Calculated properties

Q: What does r2SCAN+rVV10 give for CaSn3S4 [Cm]?
A: The binding energy of a hydrogen-like donor is 2.4 meV, the orbital radius of a hydrogen-like donor is 72.4 Å and the static permittivity that screens a point charge is 41.5.